DFT results

We ran r²SCAN+rVV10 on a C atom (in C12H29N3Ta; bonded to 3 H and C; C-C 1.53 Å) of reacted Ta(NtBu)(NEt2)3 (split into C12H29N3Ta (on O and Zr) and C4H10N (on Zr)) on bare monoclinic ZrO2(-111) (coverage 0.56 per nm²) (remark: other products may be lower) and found that its bond length C-H is 1.09 Å and its height above the adsorbate-free surface's top heavy atom is 2.7 Å. When a C atom (bonded to H and 2 C; one of 5 alike) of intact adsorbed aniline on amorphous Si3N4 with 4.3 F and 4.3 NH per nm² (coverage 0.86 per nm²) is calculated with r²SCAN+rVV10 (remark: one small patch, and a learned potential made the glass; the surface is metastable, as it has a lower form), the bond length C-H is 1.08 Å, the bond length C-C is 1.39 Å and the height above the adsorbate-free surface's top heavy atom is 0.2 Å.